Calculations on WGeSi (space group #12) with PBEsol yield an energy of formation of -0.23 eV/atom.
With PBE, we obtain for the (100) surface of InGaAl2N4 (space group I-4) (9.2 Å film) an ionization energy of 4.75 eV.
With PBEsol, we obtain for the (001) surface of alpha-cristobalite SiO2 (space group P41212) (7.0 Å film) an ionization energy of 8.08 eV. In experiments on SiO2 (amorphous), the ionisation energy is 9.4 eV.
With PBEsol, we obtain for a (001) film of Ta (about 13 Å thick, with In for the outermost Ta) a mean distance to the nearest neighbour of 2.829 Å, a height between the outermost atoms of 11.57 Å and a distance from a replaced site to the nearest atom of the rest of the film of 2.929 Å.
With r²SCAN, we obtain for Ba substituting for Rb in cubic RbCdF3 (space group Pm-3m) (1 in 8) (remark: doubtful) a substitution energy of -1.10 eV.
With LDA, we obtain for the (010) surface of CeRhAs (space group Pnma) (6.5 Å film) an electron affinity of 3.66 eV.
With PBEsol, we obtain for the (11-20) surface of NaNbO3 (space group R3c) (11.0 Å film) a surface energy of 0.93 J/m2.
With PBE+D3(BJ), we obtain for a sulfur-on-nitrogen substitution (site 6 of 8) in ordered Si0.5Ge2.5N4 (space group #9) (site fraction 1/16) (remark: doubtful: it includes the strain energy of another functional's geometry) a substitution energy of 2.16 eV.
With PET-OMAD-S (machine-learned potential), we obtain for the neutral silicon vacancy in TaSiAs (space group #129) (24-atom supercell, referenced to the pure elements) a defect formation energy of 1.94 eV.
Calculations on an iodine-on-sulfur substitution in a sheet of hafnium disulphide (site fraction 1/24) with PBE yield a computed widest gap near the Fermi level of 1.292 eV and a computed gap between filled and empty levels of 0.000 eV.
Calculations on the (001) surface of rutile hafnium dioxide (space group #136) (14.6 Å thin film) with HSE06@PBE yield an ionization energy of 6.84 eV.
Calculations on ordered WS0.5Se1.5 (space group #31) with r2SCAN+D3(BJ) yield a volume of 19.9 Å³/atom.